compound & symmetry & functional & density of states N(E) averaged over approximately E$_{F}$ ± 0.4 eV [states/eV per atom] \\
\hline
PbCd2SnSe4 & Pmmm & r2SCAN-L & 0.155 \\